Calculated properties

HSE06 predicts that Rh on Sn's site in rutile SnO2 (P42/mnm) (charge 0, spin 1/2, about D2h symmetry, nucleus: Sn with 6 O at 2.06 to 2.07 Å, 3.18 Å from the atom with the most spin, mean of 2 alike) has a Voronoi atomic spin population ρ of -0.001 electrons, a s-orbital spin population in the atom's PAW sphere of -0.001 electrons and a local p-channel spin population (PAW-sphere projection) of -0.001 electrons. harmonic transition-state theory on RPBE//rev-vdW-DF2 predicts that the reaction Al(N(CH3)2)3* → Al(N(CH3)2)2* + N(CH3)2* on Al/Cu-terminated θ-CuAl2(101) has a log10(k_f/s⁻¹) at 200 °C of 9.2, a log10(k_f/s⁻¹) at 300 °C of 9.9, a log10(k_f/s⁻¹) at 400 °C of 10.4, a log10 k_b (s⁻¹ per site, unit coverages) at 300 °C of 10.7 and a log10 of the reaction probability per gas-surface collision at 300 °C of -3.3. HSE06 gives a Bi-for-La substitution (Bi_La) in hexagonal La2O3 (P-3m1) (N↑ − N↓ equivalent to 1 μB at q = +1 and 0 μB at q = 0) (remark: one charge is never the lowest (negative U); such energies were too low in their lab check) a vertical emission energy for radiative capture of an electron by the defect in charge state +1 of 3.45 eV and a vertical photoionization energy for electron emission from charge state 0 of 5.17 eV. B2GP-PLYP-D3(BJ)//ωB97X-D3(BJ) gives the gas-phase dissociative electron attachment e⁻ + Sn(hmds)(OH) → Sn(hmds)⁻ + OH (hmds: bis(trimethylsilyl)amido) (remark: not checked against measurements) a 0 K thermochemical threshold energy of 2.95 eV. PBEsol ΔSCF on HSE06 geometries gives an As atom (bonded to 1 Ga at 2.52 Å and 2 In at 2.59 to 2.63 Å; 2.7 Å from the defect's centre; 1.9 Å into the In0.5Ga0.5As from the interface) at a Ga dangling bond (backed by two As and one O) with Si in place of the Ga (charge 0; 0.2 Å into the In0.5Ga0.5As from the interface) in a stack of Al2O3 on the cation-terminated (001) face of In0.5Ga0.5As (remark: atoms' shifts narrowly missed their lab check; one small model of the interface; the alloy is an ordered stand-in) an As 3d BE shift vs. the same atom without the defect of -0.08 eV, an initial-state component of the As 3d CLS vs. the same atom in the defect-free cell of 0.00 eV and a final-state term of ΔE_B(As 3d) relative to the same atom in the defect-free model of -0.08 eV. LAK on r2SCAN geometries predicts that an O atom (bonded to 2 Ga and 1 Zn; 3.00 Å from the defect) at an O vacancy holding two H (charge +2; as one H on metal and a hydroxyl; the missing O was bonded to 1 Ga and 3 Zn; nearest metals Ga at 1.8 Å, Zn at 1.9 Å, Zn at 2.5 Å, Ga at 3.2 Å and Zn at 3.2 Å) in amorphous Ga-Zn oxide (Ga:Zn = 1:5) (remark: such values missed their lab check; a learned potential made the glass) has a nuclear quadrupole coupling constant C_Q of ¹⁷O of 4.52 MHz. r²SCAN gives an O atom (bonded to 1 In, 1 Ga and 1 Zn at 1.79 to 2.10 Å) in amorphous In-Ga-Zn-O (In:Ga:Zn = 1:3:6) (quenched sample no. 7, free of defects) (remark: such values missed their lab check; a learned potential made the glass) a nuclear quadrupole coupling constant C_Q of ¹⁷O of 4.91 MHz and an EFG asymmetry parameter η of 0.28. HSE06 on r2SCAN geometries gives an In atom (bonded to 5 O; 2.91 Å from the defect) at interstitial H (charge -1; as a hydroxyl; nearest metals Zn at 2.4 Å, In at 2.6 Å, Ga at 2.6 Å, In at 2.7 Å and In at 2.9 Å) in amorphous In-Ga-Zn oxide (In:Ga:Zn = 3:1:1) (remark: such values missed their lab check, which had only other elements; a learned potential made the glass; metals trap two of the electrons, and in HSE06 such forms are almost never as stable as charge +1; includes a lasting rearrangement of the glass) a C_Q (e²qQ/h) of ¹¹⁵In of 368 MHz. optB86b-vdW on r2SCAN geometries predicts that vacancy-assisted Re migration in RhAl intermetallic (Pm-3m) (occupying the Al lattice site, associated with a missing Al atom) (remark: not checked against measurements) has an E_b(solute–vacancy), with E_b > 0 for attraction of 0.06 eV. PBE0-D3(BJ)/SMD//B3LYP-D4 gives the aqueous oxidation of the Si-Si bond of SiH2(OH)-SiH3 (a cluster model of silicon) by H2O2 with HF (3 further explicit waters, etchant at 1 mol/L, its parts already together, multistep oxidation) (remark: this method missed its lab check) a ΔG_RC relative to isolated reactants (T = 25 °C) of 11.4 kJ mol⁻¹, a relative Gibbs free energy of TS1 (Si-O bond forming and 5 H transfers, 25 °C, separated reactants set to zero) of 58.5 kJ mol⁻¹, a free energy of the adduct intermediate relative to the isolated reactants at 25 °C of 40.9 kJ mol⁻¹, a G(TS2) − G(separated reactants) at 25 °C (TS2: Si–O formation, Si–Si and O–O cleavage, 2 H transfers) of 83.8 kJ mol⁻¹ and a relative free energy of the product complex (PC) at 25 °C, with the sum of the isolated reactants set to zero of -499.2 kJ mol⁻¹. r²SCAN gives Ge on Zr's site next to Sc on Zr's site in monoclinic ZrO2 (P21/c) (charge -1, atom: O with 1 Ge at 1.91 Å, 2 Zr at 2.22 to 2.26 Å and 1 Sc at 2.67 Å, 1.9 Å from the defect) a ground-state q_Bader(O) of -1.31 e and a Bader charge difference Δq of O (defective minus pristine crystal) of 0.05 e. LAK on r2SCAN geometries predicts that Be-substituted InAlP2 (P-4m2, 3.12% of Al atoms replaced, dopant density 3.4×10²⁰ cm⁻³) (ordered alloy, periodic dopants in charge state q = 0, undoped lattice parameters from r2SCAN, w/o SOC) (remark: not checked against measurements) has a distance of E_F below the VB edge of 0.139 eV and a depth of E_F below the CB edge of 2.443 eV. r2SCAN with half a core hole predicts that an O atom (neighbours Zn at 1.90 Å (which has 4 O), Zn at 1.98 Å (4 O), Zn at 2.00 Å (4 O), In at 2.13 Å (5 O)) in a-In-Zn-O (cation ratio In:Zn = 1:1) (defect-free, melt-quenched sample 7, broadened by 1 eV, energy scale aligned to the experimental peak of ZnO) (remark: not checked against measurements; a learned potential made the glass) has an O K-edge absorption cross section at the 1st of 2 peaks of 1.29 Mb and a σ_abs at O K-edge peak 2 of 2 of 0.56 Mb. r2SCAN+rVV10 predicts that the etch step CHF3(g) → CHF2 (on 3 Ti) + F (on 3 Ti) (CHF3 breaking its C-F bond) on unpassivated TiN(111) terminated by Ti (A = 0.93 nm² per surface cell) (remark: not checked against measurements; r2SCAN+rVV10's magnetism here may be an artefact) has a forward activation barrier starting from the adsorbed reactant of 0.48 eV, an E_TS − E_separated reactants of 0.22 eV and an overall barrier (largest rise from any state to a later one) of 0.48 eV. r2SCAN+rVV10 on rescaled rev-vdW-DF2 geometries predicts that one sulfur atom incorporated substitutionally on the titanium sublattice 1.3 Å beneath the C49-TiSi2(021) surface terminated by silicon (a < c < b, S relaxes to an off-lattice position) (remark: the same calculation in rev-vdW-DF2 missed its lab check on pure metals; the real surface would probably be partly covered by its own adatoms; metastable, as the impurity lies lower away from the site; reference state: metastable, as a structure with a displaced host atom lies lower) has an impurity segregation energy, E(this site) − E(same site type 4.5 Å deep) of -1.93 eV. HISS gives a Si vacancy near the interface of pseudomorphic Si on Si0.75Ge0.25(001) (7.4 Å into the Si from interface 1, at a site bonded to 4 Si) (remark: one site in one model; the same calculation in HSE06 missed its lab check) a spacing of the (q/q−1) and (q+1/q) charge transition levels, U_eff = ε(q/q−1) − ε(q+1/q), at q = +1 of 0.36 eV, a spacing of the (q/q−1) and (q+1/q) charge transition levels, U_eff = ε(q/q−1) − ε(q+1/q), at q = 0 of 0.40 eV and a spacing of the (q/q−1) and (q+1/q) charge transition levels, U_eff = ε(q/q−1) − ε(q+1/q), at q = -1 of 0.43 eV. r2SCAN ΔSCF on r2SCAN+rVV10 geometries predicts that a Cl atom (in Cl5Si2; bonded to Si; one of 5 alike) of the adsorbed product of the step O-H* + Si2Cl6 → O-Si(SiCl3)Cl2* + HCl (SiCl3 = trichlorosilyl) on AlN(10-10) surface with every topmost Al capped by one OH and every topmost N by one H (surface concentration Γ = 1.08 nm⁻²) (remark: not checked against measurements; the surface is metastable, as it has a lower form; the product may have lower forms) has a Cl 2p3/2 XPS chemical shift referenced to the Cl atom bonded to Si in the free Si2Cl6 molecule of -1.62 eV, a Cl 2p3/2 BE shift, initial-state part (reference: Cl bonded to Si in gas-phase Si2Cl6) of -0.61 eV and a final-state component ΔE_final of the Cl 2p3/2 shift from Cl bonded to Si in Si2Cl6 gas of -1.01 eV. r²SCAN gives antipolar orthorhombic (Pbca) Hf0.5Zr0.5O2 with La on 3.12% of the cation sites and P on 3.12% of the cation sites (stress-free, one quasi-random Hf15Zr15LaPO64 cell) (remark: not checked against measurements) a min(a_pc, b_pc, c_pc) of 5.045 Å, an intermediate pseudocubic lattice parameter of 5.120 Å and a longest edge of the pseudocubic cell of 5.281 Å. optB88-vdW//rev-vdW-DF2 predicts that N2H4* dissociation to NH2NH* and H* on Rh(111) with 1.9 preadsorbed methylcyclopentadienyl groups per nm² (lateral cell area: 1.57 nm²) (remark: the same calculation in rev-vdW-DF2 missed its lab check on clean surfaces' barriers) has a forward activation barrier from the adsorbed reactant of 0.78 eV and a reverse activation energy relative to the separately adsorbed products of 1.09 eV. r2SCAN+rVV10 gives the band of the O-H stretch of weakly hydrogen-bonded OH bonded to Si (one mode per cell) at the reacting site after the step O-H* + (O)2Hf(C5H5)(NMe2)* → (O)3Hf(C5H5)* + HNMe2 (earlier: HfCp(NMe2)3 binds at O-H and loses NMe2 as HNMe2, then the grafted group loses NMe2 as HNMe2 to another O-H) on amorphous SiO2 with 4.1 OH per nm² (1.5 nm² cell) (remark: not checked against measurements; one small patch, and a learned potential made the glass; the product may have lower forms) an out-of-plane IR intensity per cell of 5.8 km/mol. HSE06 on r2SCAN geometries predicts that an O atom (bonded to 3 Ga at 1.88 to 1.93 Å) in a-In-Ga-O (cation ratio In:Ga = 1:5) (quenched sample no. 5, free of defects) (remark: such values missed their lab check; a learned potential made the glass) has a nuclear quadrupole coupling constant C_Q of ¹⁷O of 6.96 MHz. HSE06 ΔSCF on r2SCAN+rVV10 geometries gives an Al atom (in C4H10Al; bonded to 2 C, and to O of the surface) of reacted AlEt3 (split into C4H11AlO (with OH from the slab, with no bond to the surface) and C2H5 (on Si)) on Si0.5Ge0.5(100) with every Si–Ge dimer saturated by OH (on Si) and H (on Ge), adjacent dimers in a row oppositely oriented (surface concentration Γ = 0.82 nm⁻²) (remark: not checked against measurements; one random arrangement of the alloy; other products may be lower) an Al 2p3/2 BE shift vs. Al bonded to 3 C in AlEt3(g) of -0.38 eV. HSE06 gives a Cu-for-Ti substitution (Cu_Ti) in tetragonal perovskite BaTiO3 (remark: the perfect host is probably unstable at 0 K; this method missed its lab check) a highest stable charge state of 1 e. PBE0-D3(BJ) on r2SCAN+rVV10 geometries gives the reaction Si-O + CH3OH → Si-OCH3 + H-O of one molecule with one Si-O bond in OSG network (SiCOH) of composition Si30C10O55H30 with a third as many CH3 groups as silicon atoms (for one 1.63 Å Si–O bond chosen for its low-energy transition state, attacked Si coordinated by 4 O, leaving O by 2 Si, Si–O–Si angle 126°) (remark: not checked against measurements; the glass is a bond-switching model) a reactant complex energy with respect to the isolated molecule and the empty glass of -0.58 eV. HSE06 predicts that a single oxygen vacancy near the interface between (100)-oriented orthorhombic HfO2 and the amorphous SiO2 beneath it (5.7 Å on the HfO2 (orthorhombic) side of interface 2, site bonded to 3 hafnium atoms) (remark: one site in one model; a metastable level; this method missed its lab check) has a (-1/-2) charge transition level above the a-SiO2 VBM of 5.68 eV and a separation between the amorphous SiO2 conduction-band edge and the -1/-2 trap level, E_C − E_t of 1.79 eV. PBEsol predicts that GB diffusion of Cl in bcc W (along the Σ5(310)[001] STGB) (remark: the same calculation in r2SCAN missed its lab check) has a segregation energy, E_seg, with respect to the most stable bulk site in W (negative for attraction) of -1.87 eV. r²SCAN gives the complex formed by a Ca-for-Y substitution and a Si-for-Y substitution (Ca_Y–Si_Y) in cubic Y2O3 (global-minimum configuration found for each charge state) (remark: the supercell may bias an open shell's anisotropy; not checked against measurements) a lowest diagonal component of the elastic dipole tensor in its principal axes, for charge state +1 and a Fermi level at the valence band edge (positive if it swells the crystal) of -10.8 eV, an elastic dipole tensor, middle principal component, q = +1, E_F at VBM, positive if the defect expands the lattice of -8.6 eV and a maximum eigenvalue of the elastic dipole tensor P_ij for q = +1 and E_F = E_VBM (positive = expansive) of -5.5 eV. r2SCAN-D4//ωB97X-D3(BJ) gives gaseous Mo(SiCl3)Br3 (remark: the singlet is spin-contaminated, so the true gap may be twice this) an energy of the singlet state with respect to the triplet state of 36.0 kJ mol⁻¹. r²SCAN predicts that an O atom (neighbours Ga at 1.88 Å (which has 4 O), Zn at 1.99 Å (4 O), Zn at 2.01 Å (4 O), Zn at 2.02 Å (4 O); 2.99 Å from the defect) at an O vacancy holding one H (charge +1; as H on metal; the missing O was bonded to 2 Ga and 1 Zn; nearest metals Ga at 1.8 Å, Zn at 2.2 Å, Ga at 2.9 Å, Zn at 3.1 Å and Zn at 3.2 Å) in amorphous In-Ga-Zn-O (In:Ga:Zn = 1:1:2) (remark: such values missed their lab check; a learned potential made the glass; includes a lasting rearrangement of the glass) has a nuclear quadrupole coupling constant C_Q of ¹⁷O of -2.98 MHz and an EFG asymmetry parameter η of 0.45. HSE06 on r2SCAN geometries gives an In atom (bonded to 6 O; 2.33 Å from the defect) at an O vacancy with one H 5.5 Å away (charge +1; as H on metal; the missing O was bonded to 1 In and 2 Ga; the metals nearest to the vacant site are Ga at 1.8 Å, Ga at 2.1 Å, In at 2.3 Å, Ga at 2.8 Å and Ga at 3.3 Å) in amorphous In-Ga-Zn-O (In:Ga:Zn = 2:3:1) (remark: such values missed their lab check, which had only other elements; a learned potential made the glass; the sign means little, as η is near 1) a C_Q (e²qQ/h) of ¹¹⁵In of -268 MHz. HSE06 ΔSCF on r2SCAN+rVV10 geometries gives an O atom (bonded to N and Si of the surface) of adsorbed atomic O on β-Si3N4 (10-10) with surface densities of 4.5 nm⁻² for NH2 and 4.5 nm⁻² for NH (surface concentration Γ = 0.76 nm⁻²) (remark: its lab check passed, but had no case like this; at best metastable, as a reacted form is lower; a bond of the surface opens; less sure, as electrons probably drifted into a level that the hole pulls down) an O 1s BE (vs. E_vac of the adsorbate-free surface, one-point calibration to experiment) of 536.47 eV. HISS predicts that Ge on Si's site near the interface of HfO2/SiO2 on Si(001) (1.2 Å into the amorphous SiO2 from interface 2, the first interface of SiO2 with HfO2, at a site bonded to 4 O) (remark: one site in one model; shallow levels aren't counted; includes a wider rearrangement of the stack) has a stable charge state q for E_F = E_V (Si) of 0.00 e and a thermodynamically stable charge state for E_F at the Si CBM of -2 e.